Formula & Symmetry & Method & Hyperbolic window width [eV] & Average imaginary part of the interband relative permittivity (800–2500 nm) \\
\hline
Ga2Pt2MnTi & P-3m1 & DFT (r2SCAN) & 0.00 & 33 \\